{"compound": "tetragonal YFe₄Pt₂", "space_group": "P4₂/mnm, No. 136", "method": "PBEsol, harmonic", "lowest optical phonon at Γ (negative if imaginary) by PBEsol [cm⁻¹]": 29, "highest phonon at Γ without the LO shift by PBEsol [cm⁻¹]": 271, "lowest phonon among the waves that double the cell (negative if imaginary) by PBEsol [cm⁻¹]": 34, "most imaginary phonon (negative, or 0 if there is none) by PBEsol [cm⁻¹]": 0, "top of the phonon spectrum by PBEsol [cm⁻¹]": 277, "mean phonon frequency by PBEsol [cm⁻¹]": 156}
{"compound": "hexagonal Cs₂TlBi₃", "space_group": "P6₃/mmc, No. 194", "method": "r2SCAN+rVV10", "density [g/cm³]": 7.81, "energy above competing phases [meV/atom]": -26, "cohesive energy [eV/atom]": 2.34, "states at Fermi level [per eV per atom]": 0.32}